The H-Ti pair (Hᵢ–Ti_Al) in aluminum nitride (AlN) (net spin 0 μB at charge +2 and 1 μB at charge +1, in a metastable form at charge +2) was studied in DD-r2SCAN (remark: one charge is never the lowest (negative U); the pair isn't bound at some charges; such values missed their lab check), where its structural relaxation energy of the q = +2 state from the atomic positions of the q = +1 state equals 0.96 eV, its Huang–Rhys factor in charge state +2, starting from the geometry of charge state +1 equals 13, its 1D effective phonon energy ħΩ, charge +2, +2/+1 CCD equals 67 meV, its structural relaxation energy of the q = +1 state from the atomic positions of the q = +2 state equals 0.97 eV, its Huang–Rhys factor in charge state +1, starting from the geometry of charge state +2 equals 14 and its 1D effective phonon energy ħΩ, charge +1, +2/+1 CCD equals 62 meV.

Within HISS, the H-W pair (Hᵢ–W_Hf) in ordered Hf₀.₅Zr₀.₅O₂ [#7] (net spin 0 μB at charge +3 and 1 μB at charge +2) (remark: the pair isn't bound at some charges; such values missed their lab check) is found to have a structural relaxation energy of the q = +3 state from the atomic positions of the q = +2 state of 1.08 eV, a Huang–Rhys factor in charge state +3, starting from the geometry of charge state +2 of 23, a 1D effective phonon energy ħΩ, charge +3, +3/+2 CCD of 41 meV, a structural relaxation energy of the q = +2 state from the atomic positions of the q = +3 state of 1.09 eV, a Huang–Rhys factor in charge state +2, starting from the geometry of charge state +3 of 24 and a 1D effective phonon energy ħΩ, charge +2, +3/+2 CCD of 40 meV.

Mg on Ga's site next to a vacancy of Ga in wurtzite GaN [P63mc] (net spin 2 μB at charge 0 and 3 μB at charge -1, in a metastable form at charge 0) was studied in DD-r2SCAN (remark: may be a broken-symmetry spin state; the spin is unsure; such values missed their lab check), where its structural relaxation energy of the q = 0 state from the atomic positions of the q = -1 state equals 0.59 eV, its Huang–Rhys factor in charge state 0, starting from the geometry of charge state -1 equals 15, its 1D effective phonon energy ħΩ, charge 0, 0/-1 CCD equals 34 meV, its structural relaxation energy of the q = -1 state from the atomic positions of the q = 0 state equals 0.46 eV, its Huang–Rhys factor in charge state -1, starting from the geometry of charge state 0 equals 11 and its 1D effective phonon energy ħΩ, charge -1, 0/-1 CCD equals 32 meV.

Within DD-r2SCAN, the Pt-Al pair (Pt_Si–Al_Si) in silicon (Si) (net spin 1 μB at charge 0 and 0 μB at charge -1) (remark: the spin is unsure; such values missed their lab check) is found to have a structural relaxation energy of the q = 0 state from the atomic positions of the q = -1 state of 0.15 eV, a Huang–Rhys factor in charge state 0, starting from the geometry of charge state -1 of 9.7, a 1D effective phonon energy ħΩ, charge 0, 0/-1 CCD of 15 meV, a structural relaxation energy of the q = -1 state from the atomic positions of the q = 0 state of 0.16 eV, a Huang–Rhys factor in charge state -1, starting from the geometry of charge state 0 of 11 and a 1D effective phonon energy ħΩ, charge -1, 0/-1 CCD of 15 meV.

The P-Mg pair (P_Si–Mg_Si) in α-quartz silica [#154] (net spin 1 μB at charge 0 and 0 μB at charge -1) was studied in r²SCAN (remark: such values missed their lab check), where its structural relaxation energy of the q = 0 state from the atomic positions of the q = -1 state equals 0.72 eV, its Huang–Rhys factor in charge state 0, starting from the geometry of charge state -1 equals 16, its 1D effective phonon energy ħΩ, charge 0, 0/-1 CCD equals 30 meV, its structural relaxation energy of the q = -1 state from the atomic positions of the q = 0 state equals 0.80 eV, its Huang–Rhys factor in charge state -1, starting from the geometry of charge state 0 equals 17 and its 1D effective phonon energy ħΩ, charge -1, 0/-1 CCD equals 33 meV.

Within HISS, a Sc monovacancy in cubic scandium oxide [#206] (on the Sc site with 6 O neighbours at a mean 2.12 Å, net spin 1 μB at charge 0 and 0 μB at charge -1) (remark: one charge is never the lowest (negative U); such values missed their lab check) is found to have a structural relaxation energy of the q = 0 state from the atomic positions of the q = -1 state of 1.67 eV, a Huang–Rhys factor in charge state 0, starting from the geometry of charge state -1 of 30, a 1D effective phonon energy ħΩ, charge 0, 0/-1 CCD of 52 meV, a structural relaxation energy of the q = -1 state from the atomic positions of the q = 0 state of 1.70 eV, a Huang–Rhys factor in charge state -1, starting from the geometry of charge state 0 of 32 and a 1D effective phonon energy ħΩ, charge -1, 0/-1 CCD of 50 meV.

Within HSE, the vacancy-F pair (V_Zn–F_O) in zinc oxide (ZnO) (net spin 2 μB at charge +1 and 1 μB at charge 0) (remark: such values missed their lab check) is found to have a structural relaxation energy of the q = +1 state from the atomic positions of the q = 0 state of 0.55 eV, a Huang–Rhys factor in charge state +1, starting from the geometry of charge state 0 of 17, a 1D effective phonon energy ħΩ, charge +1, +1/0 CCD of 24 meV, a structural relaxation energy of the q = 0 state from the atomic positions of the q = +1 state of 0.74 eV, a Huang–Rhys factor in charge state 0, starting from the geometry of charge state +1 of 21 and a 1D effective phonon energy ħΩ, charge 0, +1/0 CCD of 30 meV.

Within r²SCAN, Se on As's site next to a vacancy of As in zinc-blende GaAs [F-43m] (net spin 1 μB at charge +1 and 0 μB at charge 0) (remark: one charge is never the lowest (negative U); from an extrapolated curve; such values missed their lab check) is found to have a structural relaxation energy of the q = +1 state from the atomic positions of the q = 0 state of 0.38 eV.

Within HSE, O on N's site in Si2N2O [Cmc21] (net spin 0 μB at charge -1 and 1 μB at charge -2, in a metastable form at charge -1) (remark: one charge is never the lowest (negative U); such values missed their lab check) is found to have a structural relaxation energy of the q = -1 state from the atomic positions of the q = -2 state of 1.80 eV, a Huang–Rhys factor in charge state -1, starting from the geometry of charge state -2 of 55, a 1D effective phonon energy ħΩ, charge -1, -1/-2 CCD of 29 meV, a 1D effective phonon energy ħΩ, charge -2, -1/-2 CCD of 32 meV and a luminescence band width at 0 K for capture of a hole by the defect with charge -2 of 0.54 eV.

A Pt atom occupying a Zr lattice site in monoclinic zirconia (net spin 2 μB at charge +2 and 1 μB at charge +1) was studied in HSE (remark: the same atoms are lower as another defect; from an extrapolated curve; such values missed their lab check), where its structural relaxation energy of the q = +2 state from the atomic positions of the q = +1 state equals 0.72 eV and its Huang–Rhys factor in charge state +2, starting from the geometry of charge state +1 equals 15.

A Bi atom occupying an Y lattice site in cubic yttrium oxide [#206] (on the Y site with 6 O neighbours at a mean 2.28 Å, net spin 1 μB at charge +1 and 0 μB at charge 0) was studied in r²SCAN (remark: one charge is never the lowest (negative U); such values missed their lab check), where its structural relaxation energy of the q = +1 state from the atomic positions of the q = 0 state equals 0.86 eV, its Huang–Rhys factor in charge state +1, starting from the geometry of charge state 0 equals 15, its 1D effective phonon energy ħΩ, charge +1, +1/0 CCD equals 51 meV, its structural relaxation energy of the q = 0 state from the atomic positions of the q = +1 state equals 0.97 eV, its Huang–Rhys factor in charge state 0, starting from the geometry of charge state +1 equals 17 and its 1D effective phonon energy ħΩ, charge 0, +1/0 CCD equals 52 meV.

Within r²SCAN, a Te atom occupying an O lattice site in α-alumina (net spin 0 μB at charge 0 and 1 μB at charge -1) (remark: one charge is never the lowest (negative U); one charge would lose its carrier to a band; from an extrapolated curve; such values missed their lab check) is found to have a structural relaxation energy of the q = -1 state from the atomic positions of the q = 0 state of 3.07 eV.

The H-B pair (Hᵢ–B_C) in 4H-silicon carbide [#186] (on the quasi-cubic site of C, net spin 1 μB at charge -1 and 0 μB at charge -2) was studied in HISS (remark: one charge is never the lowest (negative U); the pair isn't bound at some charges; such values missed their lab check), where its structural relaxation energy of the q = -1 state from the atomic positions of the q = -2 state equals 1.08 eV.

Within HISS, a Ga monovacancy in gallium phosphide (GaP) (net spin 2 μB at charge -1 and 1 μB at charge -2) (remark: such values missed their lab check) is found to have a structural relaxation energy of the q = -1 state from the atomic positions of the q = -2 state of 0.28 eV, a Huang–Rhys factor in charge state -1, starting from the geometry of charge state -2 of 16, a 1D effective phonon energy ħΩ, charge -1, -1/-2 CCD of 17 meV, a structural relaxation energy of the q = -2 state from the atomic positions of the q = -1 state of 0.36 eV, a Huang–Rhys factor in charge state -2, starting from the geometry of charge state -1 of 19 and a 1D effective phonon energy ħΩ, charge -2, -1/-2 CCD of 18 meV.

Zn on Ga's site next to a vacancy of Ga in InGaZnO4 [P2/m] (with its cations ordered, net spin 0 μB at charge -2 and 1 μB at charge -3, in a metastable form at charge -2) was studied in HSE (remark: one charge is never the lowest (negative U); may be a broken-symmetry spin state; the pair isn't bound at some charges; such values missed their lab check), where its structural relaxation energy of the q = -2 state from the atomic positions of the q = -3 state equals 0.74 eV, its Huang–Rhys factor in charge state -2, starting from the geometry of charge state -3 equals 26, its 1D effective phonon energy ħΩ, charge -2, -2/-3 CCD equals 21 meV, its structural relaxation energy of the q = -3 state from the atomic positions of the q = -2 state equals 1.25 eV, its Huang–Rhys factor in charge state -3, starting from the geometry of charge state -2 equals 49 and its 1D effective phonon energy ħΩ, charge -3, -2/-3 CCD equals 22 meV.

Within HISS, the Ge-C pair (Ge_Si–C_Si) in beta-silicon nitride (net spin 0 μB at charge 0 and 1 μB at charge -1, in a metastable form at charge 0) (remark: such values missed their lab check) is found to have a structural relaxation energy of the q = 0 state from the atomic positions of the q = -1 state of 1.62 eV, a Huang–Rhys factor in charge state 0, starting from the geometry of charge state -1 of 21, a 1D effective phonon energy ħΩ, charge 0, 0/-1 CCD of 73 meV, a 1D effective phonon energy ħΩ, charge -1, 0/-1 CCD of 42 meV and a luminescence band width at 0 K for capture of a hole by the defect with charge -1 of 0.46 eV.

Interstitial W in monoclinic hafnium oxide (net spin 1 μB at charge -3 and 0 μB at charge -4) was studied in DD-r2SCAN (remark: one charge is never the lowest (negative U); such values missed their lab check), where its structural relaxation energy of the q = -3 state from the atomic positions of the q = -4 state equals 0.91 eV, its Huang–Rhys factor in charge state -3, starting from the geometry of charge state -4 equals 40, its 1D effective phonon energy ħΩ, charge -3, -3/-4 CCD equals 17 meV, its structural relaxation energy of the q = -4 state from the atomic positions of the q = -3 state equals 1.17 eV, its Huang–Rhys factor in charge state -4, starting from the geometry of charge state -3 equals 57 and its 1D effective phonon energy ħΩ, charge -4, -3/-4 CCD equals 17 meV.

The H-Ti pair (Hᵢ–Ti_Ga) in monoclinic gallium oxide (on the Ga site with 6 O neighbours at a mean 2.00 Å, net spin 0 μB at charge +2 and 1 μB at charge +1, in a metastable form at charge +1) was studied in HSE (remark: the pair isn't bound at some charges; such values missed their lab check), where its structural relaxation energy of the q = +2 state from the atomic positions of the q = +1 state equals 1.06 eV, its Huang–Rhys factor in charge state +2, starting from the geometry of charge state +1 equals 18, its 1D effective phonon energy ħΩ, charge +2, +2/+1 CCD equals 54 meV, its structural relaxation energy of the q = +1 state from the atomic positions of the q = +2 state equals 1.07 eV, its Huang–Rhys factor in charge state +1, starting from the geometry of charge state +2 equals 19 and its 1D effective phonon energy ħΩ, charge +1, +2/+1 CCD equals 51 meV.

Within HSE, La on Ca's site in CaF2 [Fm-3m] (net spin 1 μB at charge 0 and 0 μB at charge -1, in a metastable form at charge -1) (remark: from an extrapolated curve; such values missed their lab check) is found to have a structural relaxation energy of the q = -1 state from the atomic positions of the q = 0 state of 1.13 eV and a Huang–Rhys factor in charge state -1, starting from the geometry of charge state 0 of 26.

Pd on W's site in 2H-WS2 [P63/mmc] was studied in HSE (remark: unreliable, as a larger cell changes the relaxation energy greatly), where its reorganization energy for electron capture by the q = 0 defect equals 0.15 eV.

Within HSE, a N atom occupying an O lattice site in rutile germanium dioxide [#136] (net spin 0 μB at charge +5 and 1 μB at charge +4, in a metastable form at charge +5) (remark: it has rearranged away from the named sites; the same atoms are lower as another defect; an unsure charge correction; such values missed their lab check) is found to have a structural relaxation energy of the q = +5 state from the atomic positions of the q = +4 state of 1.55 eV, a Huang–Rhys factor in charge state +5, starting from the geometry of charge state +4 of 35, a 1D effective phonon energy ħΩ, charge +5, +5/+4 CCD of 39 meV, a structural relaxation energy of the q = +4 state from the atomic positions of the q = +5 state of 1.70 eV, a Huang–Rhys factor in charge state +4, starting from the geometry of charge state +5 of 37 and a 1D effective phonon energy ħΩ, charge +4, +5/+4 CCD of 41 meV.

A Ru atom occupying a Ga lattice site in CuAu-I ordered In₀.₅Ga₀.₅As (net spin 0 μB at charge +1 and 1 μB at charge 0) was studied in DD-r2SCAN (remark: such values missed their lab check), where its structural relaxation energy of the q = +1 state from the atomic positions of the q = 0 state equals 0.18 eV, its Huang–Rhys factor in charge state +1, starting from the geometry of charge state 0 equals 14, its 1D effective phonon energy ħΩ, charge +1, +1/0 CCD equals 12 meV, its structural relaxation energy of the q = 0 state from the atomic positions of the q = +1 state equals 0.17 eV, its Huang–Rhys factor in charge state 0, starting from the geometry of charge state +1 equals 13 and its 1D effective phonon energy ħΩ, charge 0, +1/0 CCD equals 12 meV.

Within DD-RSH-CAM, Pd on Al's site in luzonite Ga3AlAs4 [P-43m] (an ordered alloy) (remark: unreliable, as a larger cell changes the relaxation energy greatly) is found to have a reorganization energy for electron capture by the q = 0 defect of 0.18 eV and an average phonon energy for electron capture in charge state 0 of 20 meV.

Within r²SCAN, a Co atom occupying a Ti lattice site in anatase titanium dioxide (net spin 3 μB at charge +2 and 2 μB at charge +1, in a metastable form at charge +1) (remark: the same atoms are lower as another defect; the spin is unsure; such values missed their lab check) is found to have a structural relaxation energy of the q = +1 state from the atomic positions of the q = +2 state of 0.93 eV.

Within r²SCAN, a N atom occupying an O lattice site in zircon-type ZrSiO₄ (net spin 1 μB at charge +4 and 2 μB at charge +3) (remark: it has rearranged away from the named sites; the same atoms are lower as another defect; one charge is never the lowest (negative U); from an extrapolated curve; such values missed their lab check) is found to have a structural relaxation energy of the q = +4 state from the atomic positions of the q = +3 state of 3.68 eV.